DFT results

Within DFT (r2SCAN), CaPaNi2P2 (space group P-3m1) is found to have a Bader partial charge averaged over Ca sites of 1.42 e, a Bader partial charge averaged over Pa sites of 1.73 e, a Bader partial charge averaged over Ni sites of -0.38 e and a Bader partial charge averaged over P sites of -1.20 e.
Na3U2HfN6 (space group C2/m) was studied in DFT (r2SCAN), where its Bader partial charge averaged over Na sites equals 0.84 e, its Bader partial charge averaged over U sites equals 2.43 e, its Bader partial charge averaged over Hf sites equals 2.38 e and its Bader partial charge averaged over N sites equals -1.63 e.
Within r2SCAN+rVV10, As2 Ba6 S1 Se1 (space group No. 14) is found to have a Bader partial charge averaged over Ba sites of 1.18 e, a Bader partial charge averaged over As sites of -1.91 e, a Bader partial charge averaged over Se sites of -1.48 e and a Bader partial charge averaged over S sites of -1.50 e.
Within DFT (r2SCAN), YIrPdGe2 (space group I-4m2) is found to have a Bader partial charge averaged over Y sites of 1.78 e, a Bader partial charge averaged over Ir sites of -1.03 e, a Bader partial charge averaged over Pd sites of -0.54 e and a Bader partial charge averaged over Ge sites of -0.10 e.
Ca2 Rh12 Si7 (space group No. 147) was studied in DFT (r2SCAN), where its Bader partial charge averaged over Ca sites equals 1.41 e, its Bader partial charge averaged over Rh sites equals -0.71 e and its Bader partial charge averaged over Si sites equals 0.82 e.
Within DFT (r2SCAN), HfAgZn (space group P-6m2) is found to have a Bader partial charge averaged over Hf sites of 1.25 e, a Bader partial charge averaged over Ag sites of -0.86 e and a Bader partial charge averaged over Zn sites of -0.39 e.
Within r2SCAN+rVV10, Sr3AsP2 (space group P-62m) is found to have a Bader partial charge averaged over Sr sites of 1.41 e, a Bader partial charge averaged over As sites of -1.39 e and a Bader partial charge averaged over P sites of -1.42 e.
Within DFT (r2SCAN), Fe4 Zn1 Zr5 (space group No. 123) is found to have a Bader partial charge averaged over Zr sites of 1.22 e, a Bader partial charge averaged over Fe sites of -1.26 e and a Bader partial charge averaged over Zn sites of -1.07 e.